{"compound": "(10-14) surface of NiCl2", "system": "reaction Ni* + 2 Cl* + 2 H2(g) → Ni vacancy + NiH2(g) + 2 HCl(g) at a top Ni atom (originally bonded to 5 Cl), periodic surface cell, 1.44 nm² in area", "method": "r2SCAN+rVV10", "remark": "this method missed its lab check on which materials etch; another spin state is close in energy", "overall reaction energy, normalized per atom removed [eV]": 6.51}